α-cristobalite SiO2(101) with 4.9 Q³ silanols/nm², surface O atom (bonded to H and Si, and to Al of the adsorbate; donating an H bond to O; level with the adsorbate-free surface's top heavy atom) beside the adsorbed product of the step O-AlMe(OiPr)* + O3 → O-Al(OiPr)(CH2-OOOH)* (earlier: AlMe2(OiPr) monomer binds at O-H and loses Me as CH4), θ = 0.61 nm⁻² / r2SCAN+rVV10 (remark: the product may have lower forms) / bond length O-H: 1.03 Å / bond length O-Si: 1.67 Å / bond length O-Al (to the adsorbate): 1.89 Å / hydrogen-bond length from H to its acceptor (donated to O): 1.51 Å
hydroxylated alpha-phase Al2O3 (0001) with 15.3 × 10¹⁴ bridging OH groups per cm², surface O atom (bonded to H and 2 Al, and to C of the adsorbate; donating 2 H bonds to O; 0.1 Å above the adsorbate-free surface's top heavy atom) beside intact adsorbed CF2, θ = 0.73 nm⁻² / r2SCAN+rVV10 / bond length O-H: 1.00 Å / shortest bond length O-Al: 1.93 Å / longest bond length O-Al: 2.19 Å / bond length O-C (to the adsorbate): 1.57 Å / shortest hydrogen-bond length from H to its acceptor (donated to O): 1.90 Å